With r²SCAN, we obtain for the (001) surface plane of Ir$_2$Ni intermetallic (I4/mmm) (t$_{film}$ = 10.8 Å) a mean distance to the nearest neighbour of 2.564 Å, a distance between the film's outermost nuclei of 8.811 Å and a shortest distance between two atoms of 2.539 Å.
With GGA-PBEsol, we obtain for a neutral vacant O site (VO) (next to 1 Mo) in lanthanum molybdenum oxide La$_3$MoO$_6$ (R$\bar{3}$) (40-atom supercell) (remark: not the ground state) a net spin moment of the cell of 12 μB and a largest spin moment on one atom of 1.851 μB.
With PET-OMat-S (machine-learned potential), we obtain for La$_4$Y$_6$Pd$_3$Pt intermetallic (P1) a transverse speed of sound in a polycrystal of 1.799 km/s and an elastic Debye temperature of 195.7 K.
With HSEsol, we obtain for a neutral vacant Ga site (VGa) (site 5 of 5) in Y$_2$PdGa$_7$ intermetallic (P$\bar{4}$m2) (30-atom supercell) a density of states within about 0.4 eV of the Fermi level of 0.272 states/eV per atom.
Calculations on an Au atom occupying a Cu lattice site (AuCu) in chalcostibite CuSbS$_2$ (Pnma) (1/8 substitution) with GGA-PBEsol yield a substitution energy of 0.96 eV.
Calculations on YLaGeSe (R3m) with r2SCAN+SOC yield a density of states within about 0.4 eV of the Fermi level of 0.259 states/eV per atom.
Calculations on a 2D slab of copper chromium sulfide Cu$_2$CrS$_4$ (I$\bar{4}$2m) (1 ML) with HSE06+BSE yield a binding energy of the lowest direct exciton of 1.010 eV and an energy of the lowest bright exciton of 1.122 eV.
With optB86b-vdW, we obtain for ZrPtGe (Pnma) a density of states within about 0.4 eV of the Fermi level of 0.295 states/eV per atom.
Calculations on the Cs$_2$PoCl$_2$Br$_4$(101) surface (I4/mmm) (t$_{film}$ = 12.5 Å) with HSE yield a calculated smallest direct gap of 3.789 eV.
With HSEsol, we obtain for the (110) surface plane of tantalum osmium antimonide TaOsSb (F$\bar{4}$3m) (t$_{film}$ = 10.9 Å) an ionization energy of 4.39 eV.
Calculations on a neutral vacant Co site (VCo) (next to 4 Al, 4 Co, 3 Ni and 1 Pt) in Co$_6$PtNi$_2$Al$_3$ intermetallic (C2/m) (24-atom supercell) with HSE (remark: doubtful: the cells may be in different spin or electronic states, so their differences needn't come from the stated change) yield a density of states within about 0.4 eV of the Fermi level of 0.294 states/eV per atom, a spin polarisation near the Fermi level of -11.93 %, a net spin moment of the cell of 20.76 μB and a largest spin moment on one atom of 1.767 μB.
With GGA-PBEsol, we obtain for a neutral In-on-Mg antisite (site 1 of 2) in BaMg4In8 (C2/m) (26-atom cell, from the pure elements) a formation energy of 0.26 eV.
With HSE, we obtain for a neutral vacant Sn site (VSn) (6-fold site) in SnSTe (Imma) (36-atom cell, μ$_i$ = μ$_i$(pure element)) (remark: doubtful: it includes the strain energy of another functional's geometry) a formation energy of 1.93 eV.
Calculations on a neutral Cu-on-Pt antisite (5-fold site) in Y2Pt3CuGa4 (P-4m2) (30-atom cell, from the pure elements) with r2SCAN+SOC (remark: doubtful: it includes the strain energy of another functional's geometry) yield a formation energy of 1.47 eV.
With HSE, we obtain for the (11$\bar{2}$0) surface plane of magnesium copper selenide MgCu$_2$Se$_2$ (R$\bar{3}$m) (t$_{film}$ = 15.7 Å) a surface energy of 0.47 J/m².
Calculations on PtPd$_6$Cu intermetallic (P4/mmm) with r²SCAN yield a lattice constant a of 3.876 Å and a lattice constant c of 7.756 Å.
Calculations on a Ru atom occupying a S lattice site (RuS) (site 2 of 3) in hafnium sulfide HfS$_3$ (P2$_1$/m) (with 4.17% ruthenium) with GGA-PBEsol yield a net spin moment of the cell of 2 μB and a largest spin moment on one atom of 1.266 μB.
Calculations on an Ag atom occupying a Mg lattice site (AgMg) (12-fold site) in magnesium silicide Mg$_2$Si (Pnma) (1/16 substitution) with r²SCAN yield a density of states within about 0.4 eV of the Fermi level of 0.216 states/eV per atom.
With HSE, we obtain for InBi intermetallic (P4/nmm) a density of states within about 0.2 eV of the Fermi level of 0.234 states/eV per atom and a mean Fermi velocity of 7.673 10⁵ m/s.
With r2SCAN+D3(BJ), we obtain for AlBNP (R3m) a lattice constant a of 3.152 Å and a lattice constant c of 15.85 Å.
Calculations on Mg2Hg2Te3Se (Pm) with r²SCAN yield a transverse speed of sound in a polycrystal of 1.579 km/s and an elastic Debye temperature of 165.2 K.
Calculations on a neutral vacant Hg site (VHg) (site 1 of 4) in Hg$_7$STe$_6$ (I$\bar{4}$m2) (28-atom supercell) with SCAN+rVV10 (remark: doubtful: the moment doesn't fit the electron count, so bands are partly filled on this k-mesh) yield a net spin moment of the cell of 0.590 μB and a largest spin moment on one atom of 0.065 μB.
With PET-MAD-S 1.6 (machine-learned potential), we obtain for a neutral vacant Sn site (VSn) in a sheet of SnMgAt$_4$ (36-atom cell, μ$_i$ = μ$_i$(pure element)) a formation energy of 1.65 eV.
Calculations on an Al atom occupying a Sn lattice site (AlSn) in Ti$_2$Sn intermetallic (P6$_3$/mmc) (1/12 substitution) with GGA-PBEsol (remark: doubtful: the average over energy may be far from the value at the Fermi level itself, and can even change the other way) yield a density of states within about 0.4 eV of the Fermi level of 0.923 states/eV per atom.
With r²SCAN, we obtain for a neutral Ge-on-Mn antisite in Cu2MnGeS4 (Pmn21) (32-atom cell, from the pure elements) a formation energy of 2.65 eV.
With vdW-DF-cx, we obtain for Sn$_{12}$Ge$_{29}$As (Cm) a density of states within about 0.4 eV of the Fermi level of 0.141 states/eV per atom.
Calculations on the (100) surface plane of Mn$_2$Co$_3$Al intermetallic (Cmmm) (t$_{film}$ = 7.9 Å) with r2SCAN+rVV10 yield a magnetic moment of 1.73 μB per atom.
With r²SCAN, we obtain for the (11-20) surface of Zr2Ti2C3N (R-3m) (4.7 Å film) a work function of 3.57 eV.
With PET-OMat-S (machine-learned potential), we obtain for a Li atom occupying a Sc lattice site (LiSc) in scandium carbide Sc$_2$C (P$\bar{3}$m1) (1/18 substitution) a substitution energy of 1.41 eV.
Calculations on the (110) surface of Ni5Cu (P4/mmm) (3.5 Å film) with r²SCAN yield a mean distance to the nearest neighbour of 2.369 Å, a distance between the film's outermost nuclei of 1.743 Å and a shortest distance between two atoms of 2.351 Å.
With LAK, we obtain for a neutral Al-on-Ga antisite (site 2 of 3) in Ga3Al3PSb5 (Pmm2) (24-atom cell, from the pure elements) (remark: doubtful: it includes the strain energy of another functional's geometry) a formation energy of -0.12 eV.
With r2SCAN+SOC, we obtain for a Pb atom occupying an Al lattice site (PbAl) in AlTi$_4$CN$_2$ (P6$_3$/mmc) (with 25% lead) a density of states within about 0.4 eV of the Fermi level of 0.395 states/eV per atom.